Calculated properties

Crystal & Case & Functional & Remark & Standard Gibbs energy change at 25 °C [kJ/mol] \\
\hline
aqueous conversion of [Mn(H3SiO4)2(H2O)4] (octahedral, sextet, ligand bound by 2 O, protonated at O ×6) to [Mn(H3SiO4)2(H2O)2] (tetrahedral, sextet, ligand bound by 2 O, protonated at O ×6) & balanced by liquid water; ligand, in any protonation state: silicate & PBE0-D3(BJ)/SMD//B3LYP-D4 with no outer waters & not checked against measurements & 6.4 \\
aqueous conversion of [Pt(SO4)2(H2O)2]²⁻ (square planar, singlet, ligand bound by 2 sulfuryl O) to [Pt(SO4)2]²⁻ (square planar, singlet, ligand bound by 4 sulfuryl O) & balanced by liquid water; ligand, in any protonation state: sulfate & r²SCAN-D4/SMD//B3LYP-D4 with no outer waters & not checked against measurements & 9.9 \\
aqueous conversion of [Zr(C7H5O2)(OH)3(H2O)2] (distorted octahedral, singlet, ligand bound by 1 carboxyl O) to [Zr(C7H5O2)(OH)3(H2O)3] (capped octahedral, singlet, ligand bound by 1 carboxyl O) & balanced by liquid water; ligand, in any protonation state: benzoate & PBE0-D3(BJ)/SMD//B3LYP-D4 with no outer waters & not checked against measurements & 37.2 \\
the aqueous conversion of [Co(CH2N5)(CH3N5)(OH)(H2O)3]⁺ (octahedral, singlet, ligand bound by 2 ring N, protonated at ring N) to [Co(CH2N5)2(H2O)4]⁺ (octahedral, singlet, ligand bound by 2 ring N) & balanced by liquid water; ligand, in any protonation state: 5-aminotetrazolate & ωB97M-V/SMD//B3LYP-D4 with no outer waters & not checked against measurements & 16.4 \\
the aqueous conversion of [Hf(C4H5NO4)(OH)2(H2O)3] (dodecahedral, singlet, ligand bound by 1 amine N and 2 carboxyl O) to [Hf(C4H5NO4)(OH)2(H2O)] (octahedral, singlet, ligand bound by 1 amine N and 2 carboxyl O) & balanced by liquid water; ligand, in any protonation state: iminodiacetate & ωB97M-V/SMD//B3LYP-D4 with no outer waters & not checked against measurements & -11.2 \\
aqueous conversion of [Pd(C2H3O2)2(H2O)2] (square planar, singlet, ligand bound by 2 carboxyl O) to [Pd(C2H3O2)2(H2O)] (square planar, singlet, ligand bound by 3 carboxyl O) & balanced by liquid water; ligand, in any protonation state: acetate & PBE0-D3(BJ)/SMD//B3LYP-D4 with no outer waters & not checked against measurements & 16.4 \\
aqueous conversion of [Pd(C2HO4)(H2O)3]⁺ (square planar, singlet, ligand bound by 1 carboxyl O, protonated at carboxyl O) to [Pd(C2HO4)(H2O)2]⁺ (square planar, singlet, ligand bound by 2 carboxyl O, protonated at carboxyl O) & balanced by liquid water; ligand, in any protonation state: oxalate & PBE0-D3(BJ)/SMD//B3LYP-D4 with no outer waters & not checked against measurements & 7.5 \\
aqueous conversion of [Co(C2H6NO)(H2O)4]²⁺ (octahedral, singlet, ligand bound by 1 alcohol O and 1 amine N) to [Co(C2H7NO)(OH)(H2O)3]²⁺ (octahedral, quintet, ligand bound by 1 alcohol OH and 1 amine N, protonated at coordinated alcohol O) & balanced by liquid water; ligand, in any protonation state: ethanolamine & LC-ωPBE-D3(BJ)/SMD//B3LYP-D4 with no outer waters & not checked against measurements & 35.3 \\
the aqueous conversion of [Ce(C3H2O4)2(H2O)4]⁻ (square antiprismatic, doublet, ligand bound by 4 carboxyl O) to [Ce(C3H2O4)2(H2O)4]⁻ (capped octahedral, doublet, ligand bound by 3 carboxyl O) & ligand, in any protonation state: malonate & LC-ωPBE-D3(BJ)/SMD//B3LYP-D4 with no outer waters & not checked against measurements & 13.7 \\
aqueous conversion of [WF4(H2O)2] (octahedral, triplet) to [WF4(H2O)3] (capped trigonal prismatic, triplet) & balanced with H2O(l) & r²SCAN-D4/SMD//B3LYP-D4 with no outer waters & not checked against measurements & 35.6 \\
the aqueous conversion of [Ru(C6H4O2)3]³⁻ (octahedral, doublet, ligand bound by 6 phenolic O) to [Ru(C6H4O2)2(C6H5O2)(OH)]³⁻ (octahedral, doublet, ligand bound by 5 phenolic O, protonated at phenolic O) & balanced by liquid water; ligand, in any protonation state: catecholate & ωB97M-V/SMD//B3LYP-D4 with 12 explicit outer waters and a learned potential's vibrations & not checked against measurements; unsure by about 10 kJ/mol & 6.0 \\
aqueous conversion of [Hf(C6H5O3)(OH)3(H2O)2] (pentagonal bipyramidal, singlet, ligand bound by 1 carbonyl O and 1 phenolic O) to [Hf(C6H5O3)(OH)3(H2O)] (octahedral, singlet, ligand bound by 1 carbonyl O and 1 phenolic O) & balanced by liquid water; ligand, in any protonation state: maltolate & ωB97M-V/SMD//B3LYP-D4 with 12 explicit outer waters and a learned potential's vibrations & not checked against measurements; unsure by about 10 kJ/mol & 12.0 \\
the aqueous conversion of [Ca(SO4)(H2O)7] (square antiprismatic, singlet, ligand bound by 1 sulfuryl O) to [Ca(SO4)(H2O)6] (capped trigonal prismatic, singlet, ligand bound by 1 sulfuryl O) & balanced by liquid water; ligand, in any protonation state: sulfate & r²SCAN-D4/SMD//B3LYP-D4 with no outer waters & not checked against measurements & -3.8 \\
aqueous conversion of [WF(OH)5]²⁻ (octahedral, triplet) to [WO2F(OH)]²⁻ (square planar, singlet) & balanced with H2O(l) & LC-ωPBE-D3(BJ)/SMD//B3LYP-D4 with no outer waters & not checked against measurements & 45.4 \\
aqueous conversion of [Mn(C3H2O4)2(H2O)2]²⁻ (octahedral, sextet, ligand bound by 4 carboxyl O) to [Mn(C3H2O4)2(H2O)]²⁻ (trigonal bipyramidal, sextet, ligand bound by 4 carboxyl O) & balanced by liquid water; ligand, in any protonation state: malonate & r²SCAN-D4/SMD//B3LYP-D4 with no outer waters & not checked against measurements & 3.4 \\
aqueous conversion of [Mo(C2O4)(OH)2(H2O)2] (distorted octahedral, triplet, ligand bound by 2 carboxyl O) to [MoO(C2O4)(H2O)3] (octahedral, singlet, ligand bound by 2 carboxyl O) & balanced by liquid water; ligand, in any protonation state: oxalate & ωB97M-V/SMD//B3LYP-D4 with no outer waters & not checked against measurements & -7.4 \\